Calculated properties

| formula | case | functional | remark | result |
|---|---|---|---|---|
| model native oxide of W: a-WO<sub>3</sub>, 4.1 OH nm⁻² | reaction MoCl5 → MoCl4* + Cl*, surface cell area 1.46 nm² | HSE06-D3(BJ)//r2SCAN+rVV10 | not checked against measurements; one patch of a glass that a learned potential made | ΔE<sub>rxn</sub> (separated reactants → adsorbed products) -1.06 eV |
| MoOCl<sub>4</sub>* + BH<sub>2</sub>* → MoOCl<sub>3</sub>* + BH<sub>2</sub>Cl* on Mo(321) | - | rev-vdW-DF2 | this method puts whole depositions too far uphill | reaction energy for separately adsorbed reactants and products -0.08 eV |
| surface dissociation step CH<sub>3</sub>CHCH* + * → CH<sub>2</sub>CHCH* + H* on Ni/Si-terminated NiSi(111) | - | rev-vdW-DF2 | not checked against measurements | reaction energy for separately adsorbed reactants and products 0.13 eV |
| the reaction SiCl2F* → SiClF* + Cl* on Si-terminated NiSi2(111) | - | RPBE//rev-vdW-DF2 | not checked against measurements | reaction energy for separately adsorbed reactants and products 0.12 eV |
| Si(100)-(2×1), with one OH and one H on each dimer, and every OH on the same side of the row | reaction O-H* + O-MoO2Cl* → (O)2MoO2* + HCl (later ligand exchange; following O-H* + MoO2Cl2 → O-MoO2Cl* + HCl; the grafted Mo is bonded to one O of the surface), 1.18 nm² cell | ωB97M-V//r2SCAN+rVV10 with a CCSD(T) cluster correction | not checked against measurements | energy of reaction to the adsorbed products (desorption not included) 0.50 eV |
| amorphous Si3N4 with 4.3 NH2 and 4.3 NH per nm² | reaction Ru(dmbd)(CO)3 → Ru(dmbd)(CO)2* + CO (Ru(dmbd)(CO)3 = tricarbonyl(2,3-dimethylbutadiene)ruthenium) at a full inhibitor layer of butanal (bound by butanal → C4H8O*; 0.9 per nm²), 1.16 nm² cell | ωB97M-V//r2SCAN+rVV10 | not checked against measurements; a spectator ligand has slipped on or left its metal; its edge-sharing tetrahedra may be unusually reactive; one patch of a glass that a learned potential made; the slab has a lower form | overall reaction energy, separated reactants to separated products 1.15 eV |
| the reaction CHCC* → CH* + C2* on Co(0001) | - | rev-vdW-DF2 | not checked against measurements | reaction energy for separately adsorbed reactants and products 0.15 eV |
| reaction CH3C* → CH3* + C* on Si-terminated HfSi(210) (axes b < c < a) | - | r2SCAN+rVV10//rev-vdW-DF2 | not checked against measurements; the surface itself rearranges | reaction energy for separately adsorbed reactants and products 1.28 eV |
| clean Ru(0001) surface | reaction C5H9O2* → C4H9* + CO2 at a full inhibitor layer of pivalic acid (bound by tBuCOOH → C5H9O2* + ½ H2; 3.8 per nm²), surface cell area 1.57 nm² | r2SCAN+rVV10 | this method missed its lab check on layers' densities and losses; other bonds change too | reaction energy to the adsorbed products 1.02 eV; ΔE<sub>rxn</sub> (separated products) 1.28 eV; E<sub>des</sub> of the gaseous product 0.26 eV |
| H-covered AlN(0001) | reaction Al(CH3)3(g) + H* → Al(CH3)2* + CH4(g) (exchange with a surface group; the molecule's C atom bonds to the surface group's H atom, and the rest of the molecule stays on the surface) at a surface Al atom, H on three top atoms in four, 1.00 nm² cell | r2SCAN+rVV10 | not checked against measurements; other bonds change too | reaction energy ΔE, separated reactants → separated products -1.88 eV; reaction energy to the adsorbed product state, referenced to the separated reactants, before desorption -1.99 eV; desorption energy of the gas-phase product 0.11 eV |
| hydroxylated m-ZrO<sub>2</sub>(-111) with 4.5 bridging OH/nm² | reaction O-H* + HfCp(NMe2)3 → O-Hf(C5H5)(NMe2)2* + HNMe2 (HfCp(NMe2)3 = (cyclopentadienyl)tris(dimethylamido)hafnium), surface cell area 1.33 nm² | HSE06-D3(BJ)//r2SCAN+rVV10 | not checked against measurements | ΔE<sub>rxn</sub> (separated reactants → adsorbed products) -4.55 eV; overall reaction energy, separated reactants to separated products -3.13 eV; E<sub>des</sub> of the gaseous product 1.42 eV |
| non-crystalline InGaZnO<sub>4</sub> with 6.9 surface OH groups per square nanometer | reaction HfCl4 → HfCl3* + Cl* at a full inhibitor layer of butanethiol (bound by BuSH + OH* → C4H9S* + H2O; 5.2 per nm²), surface cell area 1.16 nm² | r2SCAN+rVV10 | not checked against measurements; a surface atom is drawn up, over an unknown barrier; in the adsorbed product the ligand only bridges to the surface; one patch of a glass that a learned potential made; the slab has a lower form | ΔE<sub>rxn</sub> (separated reactants → adsorbed products) -0.28 eV |
| the reaction MoO(NH2)* → Mo(NH)(OH)* on Mo/N-terminated β-Mo2N(001) | - | rev-vdW-DF2 | this method puts whole depositions too far uphill | reaction energy for separately adsorbed reactants and products 0.60 eV |
| step with initial state SiC* and final state C* + Si* on Ir (211) | - | optB88-vdW//rev-vdW-DF2 | not checked against measurements | reaction energy for separately adsorbed reactants and products -0.88 eV |
| otherwise clean silicon (001)-(2×1) surface | reaction SiH2* → SiH* + H* (decomposition of an adsorbed fragment; the group's H moves to a surface Si atom that is bonded to its site) bridging neighbouring atoms of two dimers in one row (Ge and Ge), 2.36 nm² supercell | r2SCAN+rVV10 | not checked against measurements; a state with two lone dangling bonds may have a lower, spin-polarized form | reaction energy 0.10 eV |
| amorphous SiOC (9 at.% C, no H, modeled as Si<sub>42</sub>C<sub>10</sub>O<sub>64</sub>) | reaction Si-C + H2O → Si-OH + H-C of one molecule with one Si-C bond, one site selected for low TS energy, d(Si–C) = 2.05 Å, attacked Si with 2 O and 2 C neighbors, leaving C with 4 Si, ∠Si–C–Si = 100°, 101°, 113° from the attacked bond | PBE0-D3(BJ) on r2SCAN+rVV10 geometries | the same calculation in r2SCAN+rVV10 missed its lab check on reaction energies; the glass is a bond-switching model | energy of the product minus that of the free molecule plus the empty glass -0.97 eV |